r2SCAN meta-GGA run on Sr7Sn3O2 (Cmmm) finished: density = 4.88 g/cm³, energy above competing phases = 99 meV/atom, cohesive energy = 3.78 eV/atom, states at Fermi level = 0.35 per eV per atom